Calculated properties

Mo(110) (clean surface), surface Mo atom (bonded to 10 Mo, and to 2 C of the adsorbate; level with the adsorbate-free surface's top heavy atom; one of 2 alike) beside intact adsorbed pyrrole, adsorbate coverage of 0.89 per nm² | r2SCAN on r2SCAN+rVV10 geometries | atoms-in-molecules (AIM) charge on Mo in the ground state: 0.26 e | net Bader charge of the core-ionized molybdenum atom, core-hole charge included: -0.21 e